zinc-blende boron nitride, Co_B defect by hybrid DFT (HSE06) (remark: less sure for a partly filled d or f shell; the host's gap may be too narrow; this method missed its lab check) => ε(+1/0) − Ev 0.99 eV, Ec − ε(+1/0) 4.80 eV, ε(0/−1) − Ev 2.15 eV, Ec − ε(0/−1) 3.64 eV
amorphous Ta2O5 with 4.7×10¹⁴ OH/cm², tetraisopropoxohafnium adsorbed, 1.27 nm² cell by transition-state theory on ωB97M-V//r²SCAN+rVV10 (remark: not checked against measurements; one patch of a glass that a learned potential made; the adsorbed molecule has a nearly broken bond; the slab has a lower form) => Arrhenius E_des for intact molecular desorption at 250 °C 3.10 eV, base-10 logarithm of the rate constant for desorption of the intact molecule in s⁻¹ at 150 °C -11.9, base-10 logarithm of the rate constant for desorption of the intact molecule in s⁻¹ at 250 °C -4.8, base-10 logarithm of the rate constant for desorption of the intact molecule in s⁻¹ at 350 °C -0.1, base-10 logarithm of the rate constant for desorption of the intact molecule in s⁻¹ at 450 °C 3.4
a single Mo adatom on W(110) by r²SCAN+rVV10 (remark: this method missed its lab check on barriers) => adatom migration barrier for hopping in the most favourable direction 0.815 eV
ligand-exchange equilibrium [SiF2(OH)3]⁻ + HF ⇌ [SiF3(OH)2]⁻ + H2O in water by r²SCAN-D4/SMD//B3LYP-D4 with no outer waters (remark: not checked against measurements, and ωB97M-V/SMD's mean absolute error on binding constants is 8.1 log units) => logarithm of the equilibrium constant (log_10 K) at 25 °C 8.3
surface reaction BH2Br_ads → BH2_ads + Br_ads on single-crystal Mo(110) by harmonic transition-state theory on rev-vdW-DF2 (remark: this method missed its lab check on barriers; the saddle is mainly another motion than the bond's breaking) => log10 k_fwd (s⁻¹) at 200 °C 12.1, log10 k_fwd (s⁻¹) at 300 °C 12.1, log10 k_fwd (s⁻¹) at 400 °C 12.2, log10(k_rev/s⁻¹) at 300 °C, per site at unit coverages 2.4, log10 of the reactive sticking probability at 300 °C 0.0
amorphous InGaZnO4 of low density (5.53 g/cm³), 24 In atoms, defect-free, quenched sample 5 by DFT (r2SCAN) (remark: not checked against measurements; a learned potential made the glass) => atom-to-atom spread (1σ) of the initial-state In 1s shift 0.30 eV, minimum initial-state ΔBE(In 1s) referenced to the average BE -0.39 eV, most positive initial-state In 1s chemical shift from the average binding energy of these indium atoms 0.78 eV
Hf(HBr)(NH) on Hf/N-terminated HfN(100) by r²SCAN+rVV10//rev-vdW-DF2 (remark: the same calculation in rev-vdW-DF2 missed its lab check; the program warned about an electronic state; a pose with a barely broken bond is lower; some starts fell apart, so it may be short-lived) => formation energy relative to Hf(s), HBr(g), NH3(g) and H2(g) -0.72 eV
disilicon dinitride oxide [Cmc2_1, No. 36], V_O-C_N pair, charge 0, spin 1/2, about C1 symmetry, nucleus: Si with 1 O at 1.63 Å, 2 N at 1.72 to 1.73 Å and 1 C at 1.81 Å, 1.81 Å from the atom with the most spin by PBEsol on HSE06 geometries => net spin within the atom's Voronoi cell 0.019 electrons